Simulation summary

When a surface Cu atom (bonded to 9 Cu, and to Hf of the adsorbate; 0.1 Å below the adsorbate-free surface's top heavy atom) beside the adsorbed product of the step HfCl4 → HfCl3* + Cl* on bare Cu(111) surface (adsorbed at an areal density of 1.14/nm²) is calculated with r²SCAN+rVV10 (remark: the product may have lower forms), the Cu-Cu bond length (min) is 2.43 Å, the maximum bond distance r_max(Cu–Cu) is 2.50 Å and the surface–adsorbate Cu–Hf bond length is 2.48 Å.